First-principles data

| formula | space group | system | functional | remark | energy of formation [eV] |
|---|---|---|---|---|---|
| RhPt5In2 | Pbam | neutral V_Pt (site 3 of 3), 32-atom cell, chemical potentials of the pure elements | SCAN | doubtful: it includes the strain energy of another functional's geometry | 1.38 |